## tetragonal InTlAg$_2$S$_4$ (I$\bar{4}$)
SCAN results
remark: doubtful: it includes the strain energy of another functional's geometry
ΔE$_f$: -0.40 eV per atom

## cubic NbRuSr$_2$O$_6$ (Fm$\bar{3}$m), Pd$_{Ru}$, 1 of 4 replaced
r²SCAN results
remark: doubtful: a missing or small moment may come from starting with too little spin, or none
DOS spin polarization near E$_F$: -65.37 %
net spin magnetization integrated over the cell: 2.943 μ_B
largest single-site spin moment (m$_{max}$): 0.799 μ_B

## cubic Al$_5$Se$_8$ (F$\bar{4}$3m), (001) face, film 15.6 angstroms in thickness
HISS results
calculated E$_g$: 0.00 eV

## NiCu3 (P4/mmm), (110) surface, 5.3 Å film
PET-OMat-S (machine-learned potential) results
surface energy γ: 1.84 J m⁻²

## tetragonal InZn$_2$Au$_2$ (P4/mbm)
r²SCAN results
electronic density of states near the Fermi level (within about 0.2 eV): 0.270 states/eV per atom

## HfZrN (P3m1), F substituting for N, 1 in 9
GGA-PBEsol results
electronic density of states near the Fermi level (within about 0.4 eV): 0.700 states/eV per atom

## monoclinic Al$_2$Ga$_3$P$_5$ (C2), (100) face, film 8.6 angstroms in thickness
HSE results
ionization energy: 5.15 eV

## AuCu3-type GaPu$_3$, (111) face, film 5.1 angstroms in thickness
HSE results
remark: not the ground state; doubtful: it includes the strain energy of another functional's geometry
surface energy γ: 0.72 J m⁻²

## orthorhombic Ac$_2$CsF$_7$ (Cmmm), (100) face, film 15.5 angstroms in thickness
r²SCAN results
electron affinity: 1.55 eV

## tetragonal RhW$_2$Ti$_3$ (P4/mmm)
SG4 results
calculated E$_g$: 0.00 eV

## monoclinic AlTi$_2$BaO$_6$ (Cm), neutral V$_{Ti}$ (6-fold site), 30-atom simulation cell
GGA-PBEsol results
electronic density of states near the Fermi level (within about 0.4 eV): 0.051 states/eV per atom
DOS spin polarization near E$_F$: -35.76 %
net spin magnetization integrated over the cell: 1 μ_B

## orthorhombic Bi$_3$SbS$_6$ (Cmc2$_1$), (110) face, film 8.5 angstroms in thickness
r²SCAN+D3(BJ) results
remark: doubtful: it includes the strain energy of another functional's geometry
surface energy γ: 0.30 J m⁻²

## trigonal Nb$_2$C (P$\bar{3}$m1), Sb$_{Nb}$, 1 of 18 replaced
r²SCAN results
ΔE$_{sub}$: 3.06 eV

## tetragonal Ni$_2$Fe$_3$Mn (P4mm), (110) face, film 6.0 angstroms in thickness
HSE results
remark: doubtful
electron work function: 4.38 eV

## orthorhombic Ag$_2$SiSTe$_2$ (Cmc2$_1$)
PET-MAD-S 1.6 (machine-learned potential) results
Hill shear modulus: 13.00 GPa
Young's modulus (Voigt–Reuss–Hill average): 35.45 GPa
max. Γ phonon freq. (computed cell): 415.7 cm-1
Poisson's ratio (Hill): 0.363
speed of sound (longitudinal, polycrystalline): 3.319 km s⁻¹
isotropic aggregate V$_S$: 1.538 km s⁻¹

## CrRu3Pt2 (Pm)
PET-OMat-S (machine-learned potential) results
isotropic aggregate V$_S$: 2.978 km s⁻¹
Debye temperature (elastic): 410.8 K